First-principles data

Task: estimate the HISS result for the (110) orthorhombic calcium copper oxide CaCuO2 surface (Cmmm, #65) (slab thickness = 13.5 Å).
Answer: work function 6.71 eV

Q: What does r2SCAN give for the (10-10) hexagonal Sc-Ni-Al compound ScNiAl surface (P-62m, #189) (slab thickness = 17.7 Å)?
A: The work function is 3.56 eV.

Task: estimate the r2SCAN result for the (100) tetragonal Cu-In compound Cu3In surface (I4/mmm, #139) (slab thickness = 3.8 Å).
Answer: work function 4.27 eV

Task: estimate the r2SCAN+SOC result for the (100) tetragonal Pd-Sn compound Pd3Sn surface (I4/mmm, #139) (slab thickness = 4.1 Å).
Answer: work function 4.72 eV

Task: estimate the HSE06 result for the (001) tetragonal Hf-Nb-Sn compound HfNbSn surface (I4/mmm, #139) (slab thickness = 15.2 Å).
Answer: work function 3.72 eV

Task: estimate the PBEsol result for the (110) tetragonal indium gold antimonide InAu2Sb surface (P4/mmm, #123) (slab thickness = 11.2 Å) (remark: doubtful: this method may have relaxed the cell to another structure than the given one).
Answer: work function 4.33 eV

Task: estimate the LDA result for the (100) orthorhombic Cd5S3Se2 surface (Immm, #71) (slab thickness = 5.8 Å).
Answer: work function 5.24 eV

Task: estimate the HSE06 result for the (11-20) rhombohedral NiTeS2 surface (R-3m, #166) (slab thickness = 5.1 Å).
Answer: work function 4.97 eV

Task: estimate the HISS result for the (110) tetragonal Pd2GeSi surface (P4mm, #99) (slab thickness = 14.5 Å) (remark: doubtful).
Answer: work function 4.81 eV

Q: What does MVS give for the (100) tetragonal Ba-Y-Bi compound BaYBi surface (I4/mmm, #139) (slab thickness = 9.8 Å)?
A: The work function is 2.95 eV.

Task: estimate the HSE06 result for the (10-10) hexagonal scandium nickel silicide Sc2Ni3Si surface (P6_3/mmc, #194) (slab thickness = 8.6 Å).
Answer: work function 3.64 eV

Q: What does PBEsol give for the (100) surface of La3Al2Sn2 (Immm) (4.4 Å film)?
A: The work function is 3.36 eV.

Q: What does r2SCAN give for the (100) Z-phase TaCrN surface (slab thickness = 4.5 Å) (remark: doubtful)?
A: The work function is 4.33 eV.

Q: What does r2SCAN+D3(BJ)-ATM give for Cd substituting for In in a sheet of InGeS3 (1 in 8)?
A: The work function is 6.52 eV.

Q: What does PBEsol give for the (001) surface of BaCaPt (P4/nmm) (16.1 Å film)?
A: The work function is 2.56 eV.

Task: estimate the r2SCAN result for a (10-10)-oriented film of titanium bismuth phosphide Ti6Bi2P (about 12 Å thick, orientation given in the ordered crystal's axes, with zirconium in place of the outermost titanium).
Answer: work function 3.80 eV

Task: estimate the HSE06 result for a (010)-oriented film of Ir-Pt compound Ir2Pt (roughly 12 Å in thickness, outermost Ir sites occupied by Cu).
Answer: work function 4.93 eV

Task: estimate the PBEsol result for the (110) tetragonal Hf-Zr-Ag compound HfZrAg2 surface (P4mm, #99) (slab thickness = 12.1 Å).
Answer: work function 4.23 eV

Q: What does LDA give for the (100) tetragonal zirconium molybdenum nitride ZrMoN surface (P4/nmm, #129) (slab thickness = 8.0 Å)?
A: The work function is 3.64 eV.

Task: estimate the r2SCAN result for the (110) orthorhombic Hf-Zr-Co-Ni compound HfZrCoNi surface (Amm2, #38) (slab thickness = 6.3 Å).
Answer: work function 4.04 eV

Q: What does HLE17 give for the (100) orthorhombic U-Pb compound UPb2 surface (Cmmm, #65) (slab thickness = 9.0 Å) (remark: doubtful)?
A: The work function is 4.30 eV.

Task: estimate the HSE06 result for the neutral sulfur vacancy (site 2 of 3) in a sheet of iron niobium sulfide FeNb2S6 (27-atom host supercell).
Answer: work function 5.66 eV

Task: estimate the PBEsol result for the (10-11) rhombohedral magnesium iron germanide MgFe6Ge4 surface (R-3m, #166) (slab thickness = 8.4 Å).
Answer: work function 3.62 eV

Task: estimate the HSE03 result for the (110) cubic Sc-Ag-Zn compound ScAgZn2 surface (F-43m, #216) (slab thickness = 11.3 Å).
Answer: work function 3.99 eV